Simulation summary

## Ti$_5$Rh$_3$ (#193), neutral Rh-site vacancy (VRh), 32-atom simulation cell
SCAN results
density of electronic states g(E) within roughly 0.4 eV on either side of the Fermi level: 1.140 states/eV per atom

## Zr$_8$Cu$_2$GaPd (#89)
r2SCAN meta-GGA results
density of electronic states g(E) within roughly 0.4 eV on either side of the Fermi level: 1.160 states/eV per atom
formation energy referenced to the I422 phases of Zr$_4$CuGa and Zr$_4$CuPd: 17.14 meV/atom

## CaMg$_2$Rh (#62), neutral Rh-site vacancy (VRh), 32-atom simulation cell
HSE06 hybrid DFT results
density of electronic states g(E) within roughly 0.4 eV on either side of the Fermi level: 0.422 states/eV per atom

## 6R-TaS2 (R3m)
HSE06+D3(BJ) results
density of electronic states g(E) within roughly 0.4 eV on either side of the Fermi level: 0.403 states/eV per atom

## BaCa$_2$Mg$_9$ (#166), Ti atom occupying a Ca lattice site (TiCa), 25% Ti doping
DFT (PBEsol) results
density of electronic states g(E) within roughly 0.4 eV on either side of the Fermi level: 0.729 states/eV per atom
spin polarization near the Fermi level: 10.48 %
net spin magnetic moment per cell: 2.858 μ_B

## HfPd$_9$Zn$_2$ (#123), Ga atom occupying a Zn lattice site (GaZn), site fraction 1/4
HSE06 hybrid DFT results
density of electronic states g(E) within roughly 0.4 eV on either side of the Fermi level: 0.540 states/eV per atom

## In$_4$Ga$_3$Te$_6$Se (#2), neutral In self-interstitial ($\mathrm{In_{i}}$), 28-atom simulation cell
HSE06 hybrid DFT results
density of electronic states g(E) within roughly 0.4 eV on either side of the Fermi level: 0.357 states/eV per atom

## UV$_2$O$_6$ (#162), Fe atom occupying a vanadium lattice site ($\mathrm{Fe_{V}}$), site fraction 1/6
LDA+U results
remark: doubtful
density of electronic states g(E) within roughly 0.4 eV on either side of the Fermi level: 0.620 states/eV per atom
spin polarization near the Fermi level: 39.91 %

## Zr$_2$Ni$_2$P$_3$ (#2), Al atom occupying a Ni lattice site (AlNi) (site 1 of 2), site fraction 1/8
DFT (PBEsol) results
density of electronic states g(E) within roughly 0.4 eV on either side of the Fermi level: 0.403 states/eV per atom

## SrCu$_3$Ge$_2$ (#194)
SOGGA results
density of electronic states g(E) within roughly 0.4 eV on either side of the Fermi level: 0.391 states/eV per atom

## TaWS$_2$Se$_2$ (#160)
TM results
remark: doubtful: the average over energy may be far from the value at the Fermi level itself, and can even change the other way
density of electronic states g(E) within roughly 0.4 eV on either side of the Fermi level: 0.358 states/eV per atom

## FePt2Ni (C2/m)
HLE17 results
density of electronic states g(E) within roughly 0.4 eV on either side of the Fermi level: 0.856 states/eV per atom
spin polarization near the Fermi level: -69.19 %
highest spin magnetic moment among all atomic sites: 3.304 μ_B

## SrMg$_2$Rh$_2$ (#139)
r2SCAN meta-GGA results
density of electronic states g(E) within roughly 0.4 eV on either side of the Fermi level: 0.479 states/eV per atom

## HfTiBi (Pnma)
DFT (PBEsol) results
density of electronic states g(E) within roughly 0.4 eV on either side of the Fermi level: 0.812 states/eV per atom
Hill-averaged shear modulus G$_H$: 50.38 GPa
Young's modulus E in the Hill approximation: 131.6 GPa
Poisson's ratio (Voigt–Reuss–Hill average): 0.306
longitudinal acoustic velocity (polycrystalline average): 3.951 km/s
aggregate shear-wave velocity V$_S$: 2.088 km/s

## Sc2Pd9Te (P4/mmm), P substituting for Te, 1 in 4
HSE06 hybrid DFT results
density of electronic states g(E) within roughly 0.4 eV on either side of the Fermi level: 0.275 states/eV per atom

## W2FeB2 (P4/mbm)
MS-PBEl results
density of electronic states g(E) within roughly 0.4 eV on either side of the Fermi level: 0.407 states/eV per atom
spin polarization near the Fermi level: -12.60 %
highest spin magnetic moment among all atomic sites: 1.723 μ_B

## BaRu2Ge2 (Fddd), neutral Ru-on-Ge antisite, 30-atom cell
HSE06 hybrid DFT results
density of electronic states g(E) within roughly 0.4 eV on either side of the Fermi level: 0.280 states/eV per atom

## ZrSn$_3$S$_5$BrTe$_2$ (#1), intermediate pair configuration
DFT (PBEsol) results
density of electronic states g(E) within roughly 0.4 eV on either side of the Fermi level: 0.278 states/eV per atom

## WCo2Ni (P4/mmm), neutral Co vacancy, 32-atom cell
r2SCAN meta-GGA results
density of electronic states g(E) within roughly 0.4 eV on either side of the Fermi level: 0.830 states/eV per atom

## LaThPt$_4$Si$_4$ (#12), neutral Pt on the Si site (PtSi) (site 2 of 2), 30-atom simulation cell
HSE12s results
density of electronic states g(E) within roughly 0.4 eV on either side of the Fermi level: 0.407 states/eV per atom

## Sc$_{10}$Ge$_4$N$_3$ (#139), neutral N-site vacancy (VN) (site 1 of 2), 34-atom simulation cell
HSE06 hybrid DFT results
density of electronic states g(E) within roughly 0.4 eV on either side of the Fermi level: 0.579 states/eV per atom

## orthorhombic PtSi (Pnma), Zr substituting for Pt, 25% Zr
r2SCAN meta-GGA results
density of electronic states g(E) within roughly 0.4 eV on either side of the Fermi level: 0.434 states/eV per atom

## Ir$_8$Al$_7$Co (#227), two solute atoms far from each other
r2SCAN meta-GGA results
density of electronic states g(E) within roughly 0.4 eV on either side of the Fermi level: 0.173 states/eV per atom
spin polarization near the Fermi level: 0.03 %
net spin magnetic moment per cell: 4.904 μ_B
highest spin magnetic moment among all atomic sites: 2.049 μ_B

## Ca$_2$Pd$_3$AgSb$_4$ (#115), neutral Ca-site vacancy (VCa), 30-atom simulation cell
HSEsol results
density of electronic states g(E) within roughly 0.4 eV on either side of the Fermi level: 0.376 states/eV per atom

## Sr$_2$CaAg$_2$Al$_7$ (#12), neutral Sr self-interstitial ($\mathrm{Sr_{i}}$), 36-atom simulation cell
DFT (PBEsol) results
density of electronic states g(E) within roughly 0.4 eV on either side of the Fermi level: 0.396 states/eV per atom

## BaIrO$_2$ (#63)
r2SCAN meta-GGA results
density of electronic states g(E) within roughly 0.4 eV on either side of the Fermi level: 0.325 states/eV per atom

## TaNb7AsP7 (P2), neutral Ta-on-Nb antisite (site 1 of 5), 32-atom cell
HSE06 hybrid DFT results
density of electronic states g(E) within roughly 0.4 eV on either side of the Fermi level: 0.148 states/eV per atom

## Pt5AlSi (P4/mmm), Zn substituting for Al, 1 in 4
HSE06 hybrid DFT results
density of electronic states g(E) within roughly 0.4 eV on either side of the Fermi level: 0.357 states/eV per atom

## NiCuGa$_4$ (#69), Li atom occupying a Ni lattice site (LiNi), site fraction 1/4
DFT (PBEsol) results
density of electronic states g(E) within roughly 0.4 eV on either side of the Fermi level: 0.397 states/eV per atom

## CoPdGe$_4$ (#166), neutral Pd on the Co site (PdCo), 24-atom simulation cell
r2SCAN meta-GGA results
density of electronic states g(E) within roughly 0.4 eV on either side of the Fermi level: 0.354 states/eV per atom

## In$_2$GaBSb$_4$ (#6)
r2SCAN meta-GGA results
density of electronic states g(E) within roughly 0.4 eV on either side of the Fermi level: 0.110 states/eV per atom
formation energy referenced to the P3m1 phases of InBSb$_2$ and InGaSb$_2$: 0.679 meV/atom

## Ti$_2$ZnAl (#123), neutral Al on the Zn site (AlZn), 32-atom simulation cell
TM results
density of electronic states g(E) within roughly 0.4 eV on either side of the Fermi level: 0.922 states/eV per atom